According to r2SCAN+rVV10, rock salt GaN with Mg on 25% of the cation sites and Sn on 25% of the cation sites (stress-free, one quasi-random Ga24Mg12Sn12N48 cell) has an effective CN of N of 5.8 and a mean bond length at N sites of 2.160 Å.
At the r2SCAN+rVV10 on rescaled r2SCAN geometries level, B trapped at a vacancy of Si in Mo3Si (Pm-3n) (B next to 12 Mo, including the vacancy's formation, B taken from α-rhombohedral B, removed Si referred to the pure element) (remark: not checked against measurements) shows a heat of solution without zero-point correction of 1.92 eV.
According to r2SCAN with HSE06 band edges, substitutional N on the O site (NO) in rhombohedral yttrium oxide fluoride (remark: this method missed its lab check on levels) has a ZPL energy for electron capture by the 0 charge state of 4.14 eV, a structural relaxation energy after a defect of charge 0 captures an electron of 1.23 eV, a mean phonon energy of the q → q − 1 electron-capture transition with q = 0 of 49 meV, a S (Huang–Rhys, lower bound) for e⁻ capture at q = 0 of 25.0, a classical barrier for nonradiative electron capture in the 0 charge state of 1.72 eV and a PL FWHM (300 K, electron capture, initial charge 0) of 0.67 eV.
At the HSE06 level, Be on C's site next to N on C's site in C (Fd-3m) (charge 0, spin 1/2, about Cs symmetry, nucleus: C with 4 C at 1.53 to 1.55 Å, 4.01 Å from the atom with the most spin, mean of 2 alike) shows an isotropic HFCC for ¹³C of 7.32 MHz, a b(¹³C) (where A∥ = a + 2b) of 3.32 MHz, a spin-up minus spin-down electron count in the atom's Voronoi cell of 0.022 electrons, an atomic s spin population ρ_s (PAW sphere) of 0.001 electrons and a PAW-sphere p spin population of the atom of 0.015 electrons.
At the r²SCAN level, Hf on La's site next to Zr on La's site in hexagonal La2O3 (P-3m1) (charge +2, on the O site with 4 La at 2.37 to 2.45 Å, atom: O with 1 Hf at 2.16 Å, 1 Zr at 2.16 Å and 2 La at 2.53 Å, 2.2 Å from the defect) shows a ground-state partial charge on oxygen from Bader analysis of -1.38 e and a Δq_Bader(O) relative to the pristine bulk of -0.02 e.
At the LAK ΔSCF on r2SCAN geometries level, a Ga atom (neighbours O at 1.82, 1.87, 1.88, 2.08 and 2.28 Å; nearest metal Zn at 2.90 Å; 2.42 Å from the defect) at interstitial H (charge +1; as a hydroxyl; nearest metals Zn at 2.4 Å, Ga at 2.4 Å, Zn at 2.4 Å, Ga at 2.6 Å and Zn at 3.0 Å) in amorphous gallium-zinc oxide (1:1 Ga:Zn) (remark: not checked against measurements; a learned potential made the glass; without the cell's charged background, about 0.2 eV higher per unit of positive charge) shows a XPS chemical shift ΔE_b of the Ga 2p level relative to its mean in the defect-free film of 0.80 eV.
At the HSE06 on r2SCAN geometries level, a Zn atom (bonded to 4 O at 1.95 to 2.05 Å) in amorphous indium-zinc oxide (5:1 In:Zn) (quenched sample no. 7, free of defects) (remark: such values missed their lab check; a learned potential made the glass) shows an electric quadrupole interaction constant C_Q(⁶⁷Zn) of 21.3 MHz.
At the r2SCAN+rVV10//rev-vdW-DF2 level, Si2H6 on Ru(10-15) in the presence of preadsorbed acac (1.8 ligands/nm²) (1.69 nm² cell, acac: acetylacetonate) (remark: the same calculation in rev-vdW-DF2 missed its lab check on clean surfaces; an adsorbed state may be short-lived; only a state on top of the layer, and a chemisorbed one may have been missed; it may split as it lands) shows an E_ads (negative if bound) of -0.36 eV.
According to ωB97M-V/SMD//B3LYP-D4, HF/H3O⁺-mediated cleavage of the Hf–N bond in aqueous solution (oxidised hafnium nitride surface modelled as a Hf(OH)3-NHHf(OH)3 cluster) (3 extra explicit H2O, [preassociated etchant] = 1 M, via initial coordination of the entering group to the metal) (remark: this method missed its lab check; the change with temperature is unreliable; the metal has fewer neighbors than in many solids, so may react far more easily than its film; the metal may hold too few waters; ωB97M-V's barriers on metals are below measured ones; forms with a further bridge, which can be much lower, were left out) has an effective activation Gibbs energy at 80 °C (maximum rise above the lowest preceding minimum, reactants included) of 57.5 kJ mol⁻¹ and a per-bond log10 TST rate (rate in s⁻¹) for 1 M preassociated etchant at T = 80 °C of 4.4.
At the HSE06-D3(BJ)//r2SCAN+rVV10 level, the reaction N-Zr(C5H5)(NMe2)2* + N2H4 → N-Zr(C5H5)(NMe2)(NHNH2)* + HNMe2 (co-reactant's ligand exchange; following N-H* + ZrCp(NMe2)3 → N-Zr(C5H5)(NMe2)2* + HNMe2; the grafted Zr is bonded to one NH of the surface) on (0001) surface of β-Si3N4 covered with NH2 (6.0 nm⁻²) and NH (6.0 nm⁻²) (1.50 nm² surface cell) shows a calculated E_gap (thin slab, incl. surface states, before reaction) of 4.11 eV, a position of the slab's highest filled level on the vacuum scale prior to the reaction step of -4.94 eV, an E_LUMO − E_vac of the slab before reaction of -0.82 eV, a calculated band gap of the thin slab at the transition state (surface states included) of 3.87 eV, a calculated band gap of the thin slab after the reaction step (surface states included, any gas-phase product removed) of 4.11 eV and a slab HOMO energy vs. vacuum after reaction (any gas-phase product removed) of -4.85 eV.
At the LAK on r2SCAN geometries level, a Zn atom (bonded to 4 O; 3.30 Å from the defect) at an O vacancy holding two H (charge 0; as two H on metals; the missing O was bonded to 2 In and 2 Zn; nearest metals In at 2.0 Å, Zn at 2.0 Å, Zn at 2.2 Å, In at 2.7 Å and Ga at 3.3 Å) in amorphous InGaZnO4 (cooled at 3 K/ps) (remark: such values missed their lab check; a learned potential made the glass) shows an electric quadrupole interaction constant C_Q(⁶⁷Zn) of -17.5 MHz.
According to r²SCAN, a Ga atom (bonded to 5 O; 3.33 Å from the defect) at interstitial H (charge -1; as H on metal; nearest metals Ga at 1.5 Å, Ga at 2.5 Å, Ga at 3.0 Å, Ga at 3.1 Å and Ga at 3.3 Å) in amorphous indium-gallium oxide (1:2 In:Ga) (remark: not checked against measurements; a learned potential made the glass; usually not the lowest form at this charge; without the cell's charged background, about 0.2 eV higher per unit of positive charge; with the core hole its sign may differ) has an initial-state ΔBE(Ga 1s) vs. the Ga mean in the defect-free film of -0.06 eV and an initial-state Ga 1s core-level binding energy shift relative to the same atom in the defect-free structure of 0.04 eV.
At the optB88-vdW on rev-vdW-DF2 geometries level, an ordered monolayer of the carboxylic acid C7HF5O2 (R-COOH → RCOO* + ½ H2, R = pentafluorophenyl) on clean Rh(111) single-crystal surface (4.02 molecules/nm², 2 per cell) (remark: this kind of calculation missed its lab check; such changes were mostly too negative; noisy by about 0.05 eV) shows a WF shift vs. uncoated substrate of 0.17 eV.
At the r²SCAN level, interstitial H near the interface of Al2O3 on As-terminated GaAs(001) (8.8 Å into the GaAs from interface 1, the upper As-terminated (001) face of GaAs against Al2O3, bonded to 1 As + 1 Ga at charge +1, bonded to 1 Ga at charge -1) (remark: one site in one model; a metastable level in HSE06; the same calculation in HSE06 missed its lab check) shows a defect transition level (0/-1) above E_V of GaAs of 0.20 eV.
At the harmonic transition-state theory on RPBE//rev-vdW-DF2 level, H2O* → OH* + H* on Ru/Si-terminated CsCl-type RuSi(110) with 13.4 O/nm² preadsorbed (0.97 nm² surface supercell) (remark: the surface itself rearranges; the layer has a lower arrangement that the search missed; the layer rearranges into a higher form than its reference, and a lower one may exist; may include a further rebuilding of the surface) shows a log10 of the forward rate coefficient in s⁻¹ at 200 °C of 2.1, a log10 of the forward rate coefficient in s⁻¹ at 300 °C of 4.0 and a log10 of the forward rate coefficient in s⁻¹ at 400 °C of 5.3.
According to HSE06, interstitial Mo in α-Al2O3 (R-3c) (net spin 2 μB at charge +4 and 3 μB at charge +3) (remark: the same atoms are lower as another defect; an unsure charge correction; such values missed their lab check) has a PL FWHM (0 K, electron capture, initial charge +4) of 0.77 eV.